With HISS, we obtain for a Ge dangling bond (backed by two Si and one Ge) with added H near the interface of SiO2 on relaxed Si0.5Ge0.5(001) (1.4 Å into the Si0.5Ge0.5 from interface 1) (remark: one site in one model; shallow levels aren't counted; a lower structure may be missing) a thermodynamically stable charge state for all Fermi levels in the Si0.5Ge0.5 gap of 0.00 e.